Relaxed structures from a DFT study of As substituting for Si at the Σ3 (112)[1-10] symmetric tilt grain boundary in diamond-cubic Si

They can include metastable forms and reference structures, such as a clean host or a free molecule. Learned potentials proposed many of the starting structures, and made any amorphous part.

A periodic cell (AsSi223, net moment 0.3 μB), relaxed in r2SCAN:
224
Lattice="11.549 9.4297 0 -3.8497 9.4297 0 0 0 31.8957" pbc="T T T"
Si 0.858 10.248 0.081
Si 8.557 10.249 0.081
Si -2.78 10.252 0.083
Si 4.92 10.252 0.083
Si 2.887 11.468 0.44
Si 10.586 11.468 0.44
Si -0.959 11.704 0.493
Si 6.739 11.705 0.492
Si 0.894 6.32 1.678
Si 4.879 6.321 1.674
Si -2.188 8.617 1.718
Si 0.267 8.618 1.727
Si 5.511 8.617 1.718
Si 7.966 8.618 1.727
Si 4.744 15.75 1.678
Si 8.729 15.751 1.674
Si -0.967 2.994 2.668
Si 2.889 3.18 2.69
Si 2.888 5.579 2.734
Si 2.883 12.424 2.668
Si 6.738 12.611 2.69
Si 6.738 15.009 2.734
Si -0.966 5.374 2.774
Si 2.884 14.804 2.774
Si 0.987 2.335 3.809
Si 0.934 11.763 3.823
Si 4.837 11.765 3.81
Si 8.633 11.764 3.823
Si -2.811 9.409 3.862
Si 0.877 9.407 3.884
Si 4.888 9.409 3.861
Si 8.576 9.408 3.884
Si 2.893 8.634 4.903
Si 6.743 18.064 4.903
Si -0.969 6.221 4.99
Si 6.73 6.221 4.99
Si 2.888 6.277 4.977
Si 6.738 15.707 4.977
Si -0.98 8.591 5.08
Si 6.719 8.591 5.079
Si 0.964 3.117 6.021
Si 0.956 12.541 6.04
Si 4.814 12.547 6.021
Si 8.655 12.541 6.04
Si 0.969 5.469 6.088
Si 4.8 5.466 6.101
Si 4.819 14.899 6.088
Si 8.649 14.896 6.101
Si -0.955 2.337 7.128
Si 6.724 11.75 7.135
Si -0.975 11.75 7.135
Si 2.894 11.766 7.127
Si 2.905 9.406 7.17
Si 10.604 9.406 7.17
Si -0.985 9.39 7.282
Si 6.714 9.39 7.282
Si 4.803 6.242 8.331
Si 0.966 6.254 8.31
Si 0.983 8.604 8.293
Si 8.682 8.604 8.293
Si 4.816 15.684 8.31
Si 8.653 15.672 8.331
Si -2.913 8.592 8.392
Si 4.787 8.592 8.392
Si -0.95 3.122 9.336
Si 2.87 3.117 9.339
Si 6.719 12.546 9.34
Si 2.9 12.551 9.335
Si -0.955 5.49 9.444
Si 2.895 14.919 9.443
Si 2.875 5.482 9.453
Si 6.725 14.911 9.454
Si 0.958 2.265 10.411
Si 0.962 11.735 10.362
Si 4.807 11.694 10.412
Si 8.662 11.735 10.363
Si 0.976 9.392 10.502
Si 8.675 9.393 10.502
Si -2.899 9.362 10.656
Si 4.799 9.362 10.657
Si -0.933 6.29 11.688
Si 2.851 6.289 11.694
Si 6.766 6.289 11.687
Si 6.702 15.718 11.694
Si -0.89 8.655 11.754
Si 2.813 8.653 11.78
Si 6.81 8.653 11.753
Si 10.514 8.653 11.777
Si 0.959 12.618 12.491
Si 8.658 12.616 12.493
Si 0.959 2.998 12.596
Si 4.806 12.425 12.597
Si 0.958 5.358 12.734
Si 4.809 5.507 12.71
Si 4.808 14.787 12.732
Si 8.66 14.936 12.712
Si 2.961 2.426 13.717
Si 2.803 11.852 13.72
Si 6.809 11.852 13.716
Si 10.506 11.852 13.718
Si -0.277 9.566 13.916
Si 2.188 9.564 13.926
Si 7.424 9.563 13.915
Si 9.888 9.566 13.92
Si 0.958 5.275 15.072
Si 4.809 5.428 15.06
Si 4.806 14.698 15.069
Si 8.659 14.849 15.063
Si -1.01 4.022 15.473
Si 2.93 4.027 15.473
Si 2.835 13.456 15.472
Si 6.778 13.452 15.472
Si -0.859 8.61 16.033
Si 2.777 8.605 16.033
Si 6.836 8.607 16.03
Si 10.477 8.602 16.031
Si 0.956 7.153 16.443
Si 8.655 7.15 16.431
Si -2.886 7.386 16.381
Si 4.81 7.387 16.39
Si -1.029 3.108 17.629
Si 2.952 3.11 17.629
Si 2.813 12.54 17.625
Si 6.798 12.533 17.626
Si -0.269 10.242 17.678
Si 2.184 10.242 17.665
Si 7.426 10.236 17.677
Si 9.879 10.243 17.657
Si 0.956 6.248 18.638
Si 4.814 6.432 18.615
Si 4.746 15.647 18.605
Si 8.722 15.834 18.586
Si 0.959 3.852 18.686
Si 4.81 4.054 18.727
Si 4.808 13.266 18.687
Si 8.654 13.467 18.726
Si -0.927 7.103 19.785
Si 2.859 7.1 19.761
Si 6.752 7.101 19.783
Si -0.872 9.457 19.837
Si 2.809 9.454 19.81
Si 6.815 9.455 19.838
Si 10.516 9.532 19.821
As 6.709 16.53 19.762
Si 0.973 0.805 20.866
Si 0.962 3.16 20.928
Si 4.799 10.227 20.855
Si 0.964 12.64 20.942
Si 4.801 12.58 20.929
Si 8.667 12.636 20.94
Si 0.983 10.273 21.033
Si 8.664 10.27 21.04
Si 2.879 3.968 22.041
Si -0.951 6.316 21.995
Si 2.883 6.317 21.971
Si 6.733 6.318 21.994
Si 6.723 13.383 22.03
Si 6.73 15.728 22.043
Si -0.952 3.961 22.052
Si 2.892 13.395 22.053
Si -2.881 7.106 23.08
Si 0.974 7.113 23.087
Si 4.799 7.099 23.079
Si 8.652 7.124 23.087
Si -2.904 9.462 23.126
Si 4.791 9.457 23.121
Si 0.983 9.472 23.232
Si 8.679 9.478 23.24
Si -0.982 10.263 24.245
Si 6.708 10.263 24.243
Si -0.956 3.192 24.282
Si 2.882 3.183 24.261
Si 2.908 10.272 24.343
Si 10.609 10.274 24.345
Si 2.89 12.619 24.281
Si 6.729 12.615 24.26
Si 0.979 6.315 25.289
Si 4.795 6.312 25.285
Si 4.828 15.744 25.289
Si 8.644 15.74 25.286
Si 4.801 3.945 25.393
Si 0.973 3.951 25.403
Si 4.819 13.381 25.4
Si 8.652 13.374 25.39
Si -0.964 7.13 26.309
Si 6.733 7.132 26.308
Si 2.889 7.169 26.36
Si 6.738 16.6 26.358
Si -0.978 9.471 26.452
Si 6.719 9.472 26.452
Si 2.896 9.5 26.606
Si 10.596 9.501 26.608
Si 0.994 3.142 27.642
Si 0.93 12.571 27.635
Si 4.843 12.572 27.64
Si 8.629 12.572 27.634
Si -2.817 10.208 27.728
Si 0.887 10.207 27.703
Si 4.881 10.208 27.727
Si 8.584 10.209 27.702
Si -0.964 6.243 28.437
Si 6.737 6.244 28.436
Si 2.888 6.433 28.544
Si 6.737 15.863 28.543
Si -0.964 3.924 28.657
Si 2.888 4.073 28.68
Si 2.886 13.355 28.657
Si 6.736 13.503 28.678
Si -2.81 7.004 29.665
Si 0.884 7.004 29.663
Si 4.89 7.005 29.664
Si 4.735 16.434 29.663
Si -2.193 9.292 29.872
Si 0.271 9.293 29.863
Si 5.507 9.293 29.872
Si 7.971 9.294 29.863
Si -0.963 4 31.007
Si 2.887 4.153 31.017
Si 2.887 13.43 31.007
Si 6.737 13.582 31.016
Si 0.916 5.401 31.418
Si 4.858 5.401 31.417
Si 4.766 14.832 31.418
Si 8.707 14.83 31.417

A periodic cell (AsSi223, net moment 0.3 μB), relaxed in r2SCAN:
224
Lattice="11.549 9.4297 0 -3.8497 9.4297 0 0 0 31.8957" pbc="T T T"
Si 0.856 10.247 0.082
Si 8.555 10.247 0.083
Si -2.782 10.25 0.084
Si 4.917 10.25 0.083
Si 2.885 11.466 0.442
Si 10.584 11.466 0.441
Si -0.961 11.703 0.494
Si 6.737 11.703 0.493
Si 0.892 6.319 1.679
Si 4.878 6.32 1.675
Si -2.189 8.615 1.718
Si 0.265 8.616 1.727
Si 5.51 8.615 1.718
Si 7.964 8.617 1.728
Si 4.742 15.749 1.679
Si 8.727 15.75 1.675
Si -0.968 2.993 2.669
Si 2.888 3.18 2.691
Si 2.887 5.578 2.735
Si 2.882 12.423 2.669
Si 6.737 12.609 2.691
Si 6.736 15.008 2.735
Si -0.967 5.373 2.774
Si 2.883 14.803 2.775
Si 0.986 2.334 3.81
Si 0.933 11.763 3.824
Si 4.835 11.764 3.811
Si 8.633 11.762 3.823
Si -2.812 9.408 3.862
Si 0.876 9.407 3.885
Si 4.887 9.408 3.862
Si 8.575 9.406 3.885
Si 2.892 8.634 4.904
Si 6.742 18.063 4.904
Si -0.97 6.221 4.99
Si 6.729 6.221 4.99
Si 2.888 6.277 4.977
Si 6.737 15.706 4.978
Si -0.98 8.591 5.08
Si 6.719 8.591 5.08
Si 0.964 3.117 6.021
Si 0.955 12.541 6.041
Si 4.813 12.547 6.022
Si 8.655 12.54 6.041
Si 0.968 5.469 6.088
Si 4.8 5.466 6.102
Si 4.818 14.899 6.088
Si 8.649 14.895 6.102
Si -0.975 11.75 7.135
Si 2.894 11.767 7.129
Si 6.724 11.75 7.135
Si 10.594 11.766 7.128
Si 2.905 9.406 7.17
Si 10.604 9.405 7.17
Si -0.985 9.39 7.282
Si 6.714 9.39 7.282
Si 4.804 6.242 8.331
Si 0.966 6.254 8.31
Si 0.982 8.604 8.294
Si 8.682 8.605 8.293
Si 4.816 15.684 8.31
Si 8.654 15.672 8.331
Si -2.912 8.592 8.393
Si 4.787 8.592 8.393
Si -0.948 3.121 9.336
Si 2.87 3.117 9.34
Si 6.72 12.548 9.34
Si 2.9 12.552 9.337
Si -0.954 5.488 9.443
Si 2.895 14.92 9.444
Si 2.875 5.482 9.453
Si 6.725 14.913 9.453
Si 0.959 2.264 10.412
Si 0.962 11.736 10.363
Si 4.808 11.695 10.412
Si 8.662 11.736 10.363
Si 0.977 9.393 10.503
Si 8.676 9.394 10.502
Si -2.898 9.361 10.657
Si 4.801 9.363 10.657
Si -0.931 6.288 11.687
Si 2.853 6.29 11.693
Si 6.767 6.291 11.688
Si 6.702 15.721 11.693
Si -0.888 8.651 11.754
Si 2.815 8.654 11.779
Si 6.811 8.655 11.754
Si 10.514 8.655 11.778
Si 0.96 12.618 12.492
Si 8.659 12.619 12.491
Si 0.96 2.996 12.598
Si 4.809 12.429 12.597
Si 0.962 5.357 12.732
Si 4.81 5.508 12.711
Si 4.809 14.789 12.732
Si 8.66 14.939 12.709
Si 2.964 2.423 13.72
Si 2.806 11.856 13.719
Si 6.811 11.857 13.718
Si 10.506 11.856 13.719
Si -0.271 9.566 13.918
Si 2.19 9.569 13.923
Si 7.425 9.567 13.916
Si 9.889 9.569 13.923
Si 0.964 5.27 15.07
Si 4.811 5.427 15.061
Si 4.81 14.707 15.07
Si 8.659 14.857 15.059
Si -1.01 4.03 15.471
Si 2.936 4.02 15.474
Si 2.84 13.459 15.47
Si 6.78 13.457 15.472
Si -0.859 8.591 16.027
Si 2.783 8.601 16.025
Si 6.841 8.61 16.03
Si 10.475 8.609 16.031
Si 0.963 7.148 16.438
Si 8.658 7.154 16.442
Si -2.894 7.388 16.385
Si 4.815 7.388 16.39
Si -1.032 3.112 17.624
Si 2.955 3.11 17.633
Si -0.22 10.262 17.606
Si 2.827 12.54 17.62
Si 6.803 12.538 17.626
Si 2.21 10.243 17.657
Si 7.43 10.241 17.676
Si 9.884 10.248 17.661
Si 0.972 6.249 18.631
Si 4.821 6.432 18.615
Si 4.81 15.679 18.638
Si 8.651 15.864 18.609
Si 0.956 3.854 18.683
Si 4.817 4.052 18.718
Si 4.812 13.282 18.686
Si 8.663 13.482 18.726
Si -0.936 7.031 19.765
Si 2.868 7.088 19.76
Si 6.766 7.094 19.773
Si 2.828 9.44 19.796
Si 6.822 9.447 19.833
Si 10.499 9.449 19.803
As -0.887 9.456 19.829
Si 6.707 16.524 19.762
Si 0.879 0.84 20.911
Si 0.956 3.18 20.93
Si 4.809 10.227 20.86
Si 0.959 12.649 20.934
Si 4.808 12.582 20.928
Si 8.662 12.638 20.94
Si 1.031 10.288 21.04
Si 8.676 10.27 21.033
Si 2.878 3.965 22.043
Si -0.962 6.327 22.005
Si 2.886 6.315 21.974
Si 6.739 6.316 21.989
Si 6.725 13.391 22.038
Si 6.728 15.742 21.973
Si -0.963 3.969 22.051
Si 2.896 13.389 22.052
Si 0.972 7.109 23.086
Si 4.803 7.094 23.079
Si 8.666 7.108 23.085
Si -2.918 9.454 23.145
Si 4.791 9.453 23.122
Si 8.643 16.528 23.082
Si 0.973 9.463 23.233
Si 8.678 9.467 23.232
Si -0.989 10.26 24.245
Si 6.711 10.257 24.244
Si -0.96 3.194 24.283
Si 2.879 3.18 24.262
Si 2.907 10.27 24.335
Si 10.595 10.275 24.347
Si 2.89 12.617 24.281
Si 6.729 12.607 24.259
Si 0.974 6.313 25.291
Si 4.794 6.308 25.286
Si 4.824 15.741 25.289
Si 8.643 15.739 25.288
Si 4.8 3.942 25.394
Si 0.969 3.951 25.404
Si 4.82 13.377 25.402
Si 8.647 13.373 25.395
Si -0.968 7.127 26.31
Si 6.732 7.126 26.311
Si 2.887 7.165 26.358
Si 6.734 16.597 26.359
Si -0.981 9.467 26.454
Si 6.72 9.467 26.452
Si 2.891 9.497 26.603
Si 10.591 9.5 26.61
Si 0.991 3.14 27.643
Si 0.927 12.569 27.637
Si 4.841 12.569 27.642
Si 8.626 12.57 27.637
Si -2.821 10.207 27.728
Si 0.884 10.205 27.704
Si 4.878 10.205 27.725
Si 8.582 10.206 27.707
Si -0.965 6.241 28.439
Si 6.734 6.24 28.439
Si 2.885 6.431 28.544
Si 6.734 15.862 28.545
Si -0.967 3.922 28.658
Si 2.885 4.071 28.68
Si 2.884 13.351 28.658
Si 6.734 13.502 28.68
Si -2.813 7.003 29.666
Si 0.883 7.002 29.665
Si 4.887 7.002 29.666
Si 4.731 16.433 29.666
Si -2.194 9.291 29.873
Si 0.269 9.291 29.865
Si 5.502 9.29 29.872
Si 7.966 9.291 29.866
Si -0.965 3.998 31.009
Si 2.885 4.151 31.017
Si 2.885 13.428 31.009
Si 6.734 13.581 31.017
Si 0.914 5.399 31.42
Si 4.856 5.398 31.418
Si 4.763 14.83 31.42
Si 8.705 14.829 31.418

A periodic cell (AsSi223, net moment 0.3 μB), relaxed in r2SCAN:
224
Lattice="11.549 9.4297 0 -3.8497 9.4297 0 0 0 31.8957" pbc="T T T"
Si 0.86 10.248 0.082
Si 8.559 10.248 0.083
Si -2.778 10.251 0.081
Si 4.921 10.251 0.084
Si 2.889 11.467 0.441
Si 10.588 11.467 0.441
Si -0.958 11.703 0.493
Si 6.742 11.703 0.494
Si 0.895 6.32 1.679
Si 4.88 6.321 1.674
Si -2.186 8.616 1.717
Si 0.268 8.617 1.727
Si 5.513 8.616 1.719
Si 7.967 8.617 1.728
Si 4.745 15.75 1.679
Si 8.73 15.751 1.674
Si -0.965 2.994 2.669
Si 2.89 3.18 2.69
Si 2.889 5.579 2.735
Si 2.884 12.423 2.669
Si 6.74 12.61 2.691
Si 6.739 15.009 2.734
Si -0.964 5.374 2.774
Si 2.885 14.804 2.775
Si 0.988 2.335 3.81
Si 0.935 11.763 3.823
Si 4.838 11.764 3.81
Si 8.635 11.763 3.823
Si -2.81 9.409 3.862
Si 0.878 9.407 3.885
Si 4.889 9.409 3.862
Si 8.577 9.407 3.885
Si 2.894 8.634 4.904
Si 6.744 18.064 4.903
Si -0.968 6.221 4.99
Si 6.731 6.221 4.99
Si 2.889 6.277 4.978
Si 6.739 15.707 4.977
Si -0.978 8.592 5.08
Si 6.721 8.592 5.08
Si 0.965 3.118 6.022
Si 0.956 12.541 6.041
Si 4.814 12.547 6.021
Si 8.655 12.541 6.04
Si 0.97 5.47 6.088
Si 4.801 5.467 6.102
Si 4.819 14.899 6.088
Si 8.65 14.896 6.101
Si -0.955 2.338 7.128
Si -0.974 11.75 7.136
Si 2.895 11.768 7.128
Si 6.725 11.751 7.135
Si 2.905 9.407 7.171
Si 10.605 9.407 7.169
Si -0.984 9.391 7.283
Si 6.715 9.391 7.282
Si 4.804 6.243 8.332
Si 0.967 6.255 8.311
Si 0.984 8.605 8.295
Si 8.683 8.605 8.293
Si 4.816 15.685 8.31
Si 8.653 15.672 8.331
Si -2.912 8.593 8.392
Si 4.787 8.593 8.393
Si -0.95 3.123 9.336
Si 2.87 3.117 9.341
Si 6.719 12.547 9.339
Si 2.9 12.553 9.336
Si -0.955 5.491 9.443
Si 2.895 14.921 9.444
Si 2.875 5.482 9.454
Si 6.724 14.913 9.453
Si 0.957 2.266 10.41
Si 0.963 11.736 10.364
Si 4.807 11.695 10.412
Si 8.661 11.736 10.362
Si 0.977 9.394 10.505
Si 8.676 9.394 10.502
Si -2.901 9.363 10.656
Si 4.799 9.363 10.658
Si -0.934 6.292 11.687
Si 2.852 6.289 11.695
Si 6.766 6.292 11.688
Si 6.701 15.72 11.693
Si -0.891 8.657 11.754
Si 2.815 8.652 11.783
Si 6.81 8.656 11.753
Si 10.513 8.654 11.779
Si 0.958 12.618 12.494
Si 8.657 12.62 12.491
Si 0.955 2.998 12.596
Si 4.806 12.429 12.598
Si 0.956 5.359 12.732
Si 4.811 5.508 12.712
Si 4.807 14.789 12.734
Si 8.659 14.939 12.71
Si 2.957 2.427 13.717
Si 2.805 11.855 13.723
Si 6.809 11.858 13.717
Si 10.502 11.855 13.719
Si -0.278 9.568 13.916
Si 2.182 9.571 13.929
Si 7.423 9.568 13.914
Si 9.887 9.567 13.924
Si 0.954 5.272 15.069
Si 4.807 5.426 15.062
Si 4.808 14.707 15.072
Si 8.657 14.859 15.06
Si -1.016 4.026 15.472
Si 2.927 4.026 15.47
Si 2.838 13.456 15.474
Si 6.779 13.458 15.472
Si -0.869 8.605 16.026
Si 2.773 8.594 16.03
Si 6.837 8.61 16.028
Si 10.472 8.608 16.031
Si 0.95 7.151 16.439
Si 8.654 7.155 16.442
Si -2.897 7.387 16.392
Si 4.812 7.388 16.385
Si -1.038 3.105 17.624
Si 2.94 3.108 17.623
Si 2.137 10.272 17.598
Si 6.799 12.536 17.626
Si 2.815 12.551 17.633
Si -0.295 10.242 17.67
Si 7.426 10.241 17.67
Si 9.879 10.241 17.666
Si 0.938 6.245 18.631
Si 4.819 6.437 18.608
Si 4.81 15.685 18.639
Si 8.652 15.857 18.616
Si 0.949 3.847 18.685
Si 4.796 4.056 18.721
Si 4.81 13.288 18.685
Si 8.655 13.48 18.723
Si 2.849 7.028 19.755
Si -0.95 7.088 19.773
Si 6.762 7.093 19.775
Si -0.898 9.438 19.823
Si 6.827 9.446 19.826
As 2.818 9.454 19.8
Si 10.505 9.451 19.81
Si 6.706 16.529 19.762
Si 0.946 0.8 20.861
Si 0.958 3.154 20.929
Si 4.872 10.268 20.91
Si 0.975 12.647 20.934
Si 4.811 12.608 20.931
Si 8.664 12.636 20.938
Si 0.926 10.281 21.04
Si 8.675 10.269 21.032
Si 2.88 3.956 22.037
Si -0.962 6.314 21.99
Si 2.887 6.309 21.985
Si 6.744 6.321 21.992
Si 6.735 13.398 22.041
Si 6.736 15.748 21.973
Si -0.956 3.959 22.051
Si 2.896 13.397 22.057
Si -2.897 7.097 23.079
Si 0.968 7.104 23.083
Si 4.807 7.094 23.081
Si 8.674 7.11 23.086
Si -2.906 9.455 23.122
Si 4.796 9.451 23.145
Si 0.995 9.459 23.234
Si 8.687 9.467 23.231
Si -0.982 10.259 24.233
Si 6.724 10.259 24.245
Si -0.956 3.186 24.281
Si 2.886 3.177 24.26
Si 2.911 10.273 24.349
Si 10.612 10.269 24.344
Si 2.896 12.621 24.284
Si 6.733 12.608 24.26
Si 0.981 6.31 25.288
Si 4.8 6.309 25.289
Si 4.829 15.742 25.289
Si 8.648 15.738 25.285
Si 0.973 3.945 25.4
Si 4.805 3.944 25.395
Si 4.825 13.379 25.404
Si 8.654 13.372 25.394
Si -0.962 7.124 26.309
Si 6.738 7.128 26.311
Si 2.89 7.166 26.359
Si -0.97 9.466 26.445
Si 6.74 16.595 26.359
Si 6.726 9.469 26.455
Si 2.899 9.496 26.61
Si 10.598 9.497 26.607
Si 0.997 3.138 27.64
Si 0.933 12.569 27.637
Si 4.846 12.569 27.643
Si 8.632 12.569 27.636
Si -2.812 10.204 27.721
Si 0.889 10.205 27.704
Si 4.886 10.206 27.728
Si 8.591 10.206 27.707
Si -0.959 6.24 28.438
Si 6.739 6.241 28.438
Si 2.89 6.429 28.544
Si 6.74 15.86 28.544
Si -0.96 3.921 28.658
Si 2.89 4.07 28.68
Si 2.889 13.352 28.659
Si 6.74 13.501 28.68
Si -2.807 7.002 29.664
Si 0.888 7.002 29.665
Si 4.892 7.002 29.665
Si 4.738 16.432 29.665
Si -2.189 9.29 29.869
Si 0.274 9.291 29.864
Si 5.509 9.29 29.873
Si 7.973 9.292 29.865
Si -0.961 3.998 31.008
Si 2.889 4.151 31.017
Si 2.889 13.428 31.009
Si 6.739 13.581 31.017
Si 0.918 5.4 31.419
Si 4.859 5.399 31.418
Si 4.768 14.83 31.42
Si 8.71 14.829 31.417

A periodic cell (AsSi223, net moment 1 μB), relaxed in r2SCAN:
224
Lattice="11.549 9.4297 0 -3.8497 9.4297 0 0 0 31.8957" pbc="T T T"
Si -2.779 10.245 0.083
Si 0.859 10.242 0.08
Si 4.919 10.245 0.083
Si 8.557 10.242 0.081
Si 2.887 11.461 0.442
Si 10.586 11.46 0.442
Si -0.959 11.697 0.493
Si 6.739 11.697 0.494
Si 0.895 6.317 1.677
Si 4.879 6.319 1.674
Si -2.186 8.613 1.718
Si 0.268 8.615 1.726
Si 5.511 8.613 1.718
Si 7.965 8.614 1.726
Si 4.743 15.747 1.677
Si 8.729 15.748 1.675
Si -0.965 2.993 2.668
Si 2.889 3.18 2.689
Si 2.889 5.579 2.734
Si 2.884 12.423 2.668
Si 6.738 12.61 2.689
Si 6.737 15.009 2.733
Si -0.965 5.374 2.774
Si 2.884 14.804 2.774
Si 0.988 2.337 3.809
Si 0.935 11.766 3.822
Si 4.837 11.767 3.81
Si 8.634 11.765 3.821
Si -2.81 9.411 3.859
Si 0.879 9.41 3.881
Si 4.889 9.411 3.86
Si 8.576 9.409 3.88
Si 2.894 8.639 4.903
Si 6.742 18.068 4.898
Si -0.967 6.226 4.988
Si 6.731 6.226 4.989
Si 2.889 6.283 4.976
Si 6.738 15.712 4.975
Si -0.977 8.596 5.076
Si 6.721 8.596 5.078
Si 0.966 3.125 6.019
Si 0.956 12.549 6.038
Si 8.656 12.548 6.036
Si 4.814 12.554 6.02
Si 0.971 5.478 6.088
Si 4.801 5.474 6.101
Si 4.819 14.906 6.088
Si 8.65 14.903 6.098
Si -0.954 2.346 7.124
Si -0.973 11.761 7.134
Si 2.894 11.777 7.127
Si 6.726 11.76 7.132
Si 2.905 9.417 7.168
Si 10.605 9.415 7.161
Si -0.984 9.401 7.275
Si 6.715 9.4 7.279
Si 0.967 6.269 8.309
Si 4.804 6.255 8.329
Si 0.982 8.619 8.292
Si 8.685 8.616 8.288
Si 4.817 15.696 8.309
Si 8.654 15.685 8.325
Si -2.912 8.605 8.38
Si 4.788 8.605 8.39
Si -0.948 3.137 9.33
Si 2.87 3.133 9.338
Si 2.899 12.567 9.335
Si 6.723 12.561 9.335
Si -0.955 5.504 9.44
Si 2.894 14.935 9.444
Si 6.727 14.926 9.45
Si 2.876 5.498 9.454
Si 0.958 2.279 10.406
Si 4.81 11.712 10.405
Si 0.962 11.757 10.367
Si 8.665 11.751 10.358
Si 0.971 9.414 10.5
Si 8.683 9.409 10.496
Si -2.899 9.375 10.639
Si 4.8 9.381 10.653
Si -0.935 6.311 11.681
Si 2.849 6.311 11.695
Si 6.769 6.311 11.689
Si -0.898 8.673 11.745
Si 6.815 8.675 11.745
Si 6.707 15.738 11.688
Si 2.811 8.674 11.772
Si 10.524 8.671 11.769
Si 0.957 12.644 12.499
Si 8.664 12.638 12.485
Si 0.958 3.02 12.589
Si 4.81 12.449 12.588
Si 0.955 5.379 12.728
Si 4.809 5.539 12.716
Si 4.812 14.808 12.728
Si 8.663 14.956 12.709
Si 2.953 2.444 13.716
Si 2.811 11.879 13.715
Si 6.812 11.882 13.709
Si 10.51 11.875 13.713
Si -0.293 9.583 13.904
Si 2.164 9.602 13.9
Si 7.449 9.602 13.89
Si 9.908 9.585 13.912
Si 0.955 5.292 15.065
Si 4.808 5.389 15.065
Si 4.812 14.723 15.064
Si 8.661 14.876 15.059
Si -1.012 4.041 15.47
Si 2.913 4.029 15.486
Si 2.854 13.462 15.484
Si 6.782 13.474 15.47
Si -0.865 8.623 16.025
Si 10.48 8.622 16.026
Si 2.709 8.666 16.003
Si 6.904 8.671 16.001
Si 0.949 7.163 16.44
Si 8.663 7.166 16.439
Si -2.89 7.405 16.389
As 4.809 7.407 16.421
Si -1.03 3.116 17.622
Si 2.944 3.103 17.636
Si 2.82 12.536 17.63
Si 6.804 12.551 17.624
Si -0.283 10.24 17.685
Si 2.171 10.254 17.675
Si 7.442 10.262 17.678
Si 9.896 10.25 17.671
Si 0.953 6.253 18.637
Si 4.811 15.681 18.634
Si 8.663 15.869 18.615
Si 0.955 3.854 18.688
Si 4.813 6.354 18.715
Si 4.811 13.282 18.686
Si 8.664 13.489 18.724
Si 4.809 4.009 18.75
Si -0.941 7.092 19.775
Si 2.85 7.087 19.766
Si 6.772 7.09 19.777
Si -0.886 9.444 19.842
Si 2.809 9.441 19.81
Si 6.817 9.448 19.826
Si 10.512 9.448 19.812
Si 6.711 16.523 19.759
Si 0.952 0.79 20.861
Si 0.955 3.146 20.929
Si 4.803 10.22 20.85
Si 4.809 12.577 20.927
Si 8.664 12.631 20.937
Si 0.976 10.236 21.042
Si 8.675 10.26 21.026
Si 0.965 12.601 20.957
Si 2.877 3.947 22.039
Si -0.961 6.308 21.991
Si 2.881 6.299 21.974
Si 6.741 6.309 21.991
Si 6.728 13.383 22.038
Si 6.732 15.735 21.969
Si -0.956 3.954 22.054
Si 2.895 13.382 22.05
Si 0.969 7.088 23.093
Si 4.801 7.084 23.074
Si 8.673 7.099 23.087
Si -2.91 9.445 23.124
Si 4.79 9.445 23.117
Si 8.65 16.514 23.078
Si 0.981 9.443 23.241
Si 8.68 9.459 23.229
Si -0.986 10.242 24.245
Si 6.713 10.245 24.241
Si -0.959 3.175 24.282
Si 2.878 3.162 24.261
Si 2.908 10.255 24.342
Si 10.606 10.256 24.344
Si 2.892 12.605 24.279
Si 6.729 12.595 24.259
Si 0.974 6.292 25.295
Si 4.795 6.296 25.282
Si 4.827 15.729 25.29
Si 8.644 15.725 25.285
Si 0.97 3.929 25.407
Si 4.8 3.928 25.391
Si 4.82 13.364 25.403
Si 8.65 13.358 25.394
Si -0.967 7.11 26.312
Si 6.732 7.112 26.309
Si 2.887 7.151 26.359
Si 6.718 9.454 26.45
Si 6.737 16.582 26.361
Si -0.981 9.453 26.453
Si 2.896 9.483 26.606
Si 10.593 9.484 26.607
Si 0.993 3.123 27.646
Si 0.929 12.556 27.635
Si 4.843 12.557 27.643
Si 8.627 12.556 27.637
Si -2.819 10.19 27.73
Si 0.885 10.191 27.703
Si 4.881 10.193 27.727
Si 8.583 10.191 27.703
Si -0.965 6.227 28.44
Si 6.735 6.229 28.438
Si 2.887 6.418 28.544
Si 6.737 15.849 28.546
Si -0.965 3.908 28.661
Si 2.887 4.058 28.681
Si 2.885 13.339 28.659
Si 6.736 13.489 28.682
Si -2.811 6.992 29.668
Si 0.884 6.991 29.664
Si 4.889 6.992 29.666
Si 4.733 16.422 29.664
Si -2.193 9.279 29.875
Si 0.272 9.281 29.865
Si 5.505 9.281 29.873
Si 7.97 9.281 29.865
Si -0.963 3.99 31.01
Si 2.888 4.144 31.018
Si 2.887 13.421 31.009
Si 6.737 13.574 31.019
Si 0.916 5.392 31.42
Si 4.858 5.392 31.419
Si 4.765 14.822 31.42
Si 8.707 14.82 31.421
